According to PBE+U, orthorhombic Eu2Pd7P4 (europium palladium phosphide) (Pmn2_1, #31) has a net moment of 0.00 μB/atom.

At the PET-MAD-S 1.6 (machine-learned potential) level, rhombohedral AuInNF (R3m, #160) (remark: doubtful: it includes the strain energy of another functional's geometry) shows an energy of formation of -0.23 eV/atom.

At the DFT-PBE level, cubic intermetallic Lu3V8Ru3Ga (Pm-3m, #221) shows a lattice constant a of 6.263 Å.

At the PBE+D3(BJ) level, trigonal CdHgZnS3 (cadmium mercury zinc sulfide) (P3m1, #156) ((0001) biaxial strain, ε = -1%) shows a theoretical smallest direct gap of 0.548 eV.

At the DFT-PBE level, a sheet of SnCuO2 shows a work function of 5.15 eV.

At the DFT-PBE level, SrPbSn2O6 (I-42m) (-1.5% uniaxial strain along [110], other dimensions held) shows a hole mass (harmonic mean over directions) of 1.379 m_e, an energy relative to the unstrained cell of 2.567 meV/atom and a uniaxial stress, positive in tension of -3.680 GPa.

According to DFT-PBE, a 2D sheet of TaTe2 (tantalum telluride) has a lowest optical phonon at the zone centre (negative if imaginary) of 105.1 cm⁻¹.

According to DFT-PBEsol, VSiC2 (P3m1) (on the lattice of TaSiC2) has a mean distance to the nearest neighbour of 1.975 Å and a mean distance from the V site to its 4 nearest neighbours of 2.016 Å.

According to GW (G₀W₀@PBE), cubic CsBr (cesium bromide) (Pm-3m, #221) (constrained to the CsI lattice) has a theoretical band gap of 6.11 eV. When unstrained CsBr (CsCl type, Pm-3m) is measured, the band gap is 7.3 eV (mostly low-temperature values).

According to DFT-PBEsol, orthorhombic In2GaAs2Sb (Imm2, #44) has an energy of formation of -0.18 eV/atom.

At the DFT-PBEsol level, orthorhombic TiSi2O6 (C222, #21) shows a theoretical band gap of 4.28 eV.

At the PET-OMat-S (machine-learned potential) level, Ni3MgO4 (Pm-3n) shows a shear modulus (Hill average) of 34.17 GPa, a Young's modulus (Hill average) of 95.61 GPa, an elastic constant C11 of 332.7 GPa, an elastic constant C12 of 70.22 GPa and an elastic constant C44 of 7.18 GPa.